Computed values

downeyite (selenium(IV) oxide); diffusion Monte Carlo on cohesion (with LDA's fixed nodes, against r²SCAN+rVV10); DMC correction to the cohesive energy -0.23 eV atom⁻¹
Be11C4N2 [R-3m, #166]; diffusion Monte Carlo on cohesion (with LDA's fixed nodes, against r²SCAN+rVV10); DMC correction to the cohesive energy -0.38 eV atom⁻¹